Computed values

formula & symmetry & system & method & remark & isotropic component of the aluminum-27 hyperfine interaction [MHz] & ²⁷Al anisotropic hyperfine constant b (A∥ = a + 2b) [MHz] \\
\hline
α-Al$_2$O$_3$ & No. 167 & Hf-Ca pair (Hf$_\text{Al}$–Ca$_\text{Al}$), charge +1, spin 1/2, about C1 symmetry, nucleus: Al with 6 O at 1.79 to 2.18 Å, 2.18 Å from the atom with the most spin & r²SCAN on HSE06 geometries & the isotropic part lacks core polarization & -17.9 & 0.34 \\
AlN & - & O-Mg pair (O$_\text{N}$–Mg$_\text{Al}$), charge +1, spin 1/2, about Cs symmetry, nucleus: Al with 4 N at 1.89 Å, 2.89 Å from the atom with the most spin & r²SCAN on HSE06 geometries & rough, as it's sensitive to the k-mesh; the isotropic part lacks core polarization & 4.62 & 0.35 \\